Simulation summary

Q: What does ωB97X-D3(BJ) give for gaseous H2CS⁺ (doublet, cation of: thioformaldehyde)?
A: The interatomic distance d(C-S) is 1.581 Å, the center-to-ligand C-H separation is 1.096 Å, the angle subtended at C by two H atoms is 118 ° and the ∠H–C–S is 121 °.